Simulation summary

Compound; Symmetry; System; Theory; Remark; E_f [eV]
Ca6NiAs2; P-62m; neutral Ca monovacancy (V_Ca) (11-fold site), 27-atom supercell, elemental reference states; optB88-vdW; doubtful: it includes the strain energy of another functional's geometry; 1.27